Simulation summary

At the LC-ωPBE level, As2GeO5 (Cmc21) shows a theoretical minimum direct energy gap of 9.240 eV. At the evGW0@r2SCAN level, Al2 As3 Ga3 P2 (Cm) (under +2.25% shear between [001] and [010]) shows a theoretical minimum direct energy gap of 2.087 eV.